DFT results

Q: What does HSE06 (relaxed in HSE06) give for Cl on O's site in amorphous InGaZnO4 of low density (5.53 g/cm³) (at an O site originally bonded to Ga at 1.86 Å, Zn at 1.94 Å, In at 2.32 Å, In at 2.40 Å) (remark: a learned potential made the glass; not checked against measurements; one site in one model; the ion has left its site, so it's more like an interstitial near a neutral vacancy; includes a lasting rearrangement of the glass; a lower form of another sort isn't counted)?
A: The transition level (+1/-1) below E_c is -0.17 eV.

Q: What does ωB97M-V//ωB97X-D3(BJ) give for the gas-phase dissociative ionization e⁻ + GeMe3(CF3) → GeMe3 + CF3⁺ + 2 e⁻ (remark: not checked against measurements)?
A: The thermochemical threshold at 0 K is 12.52 eV.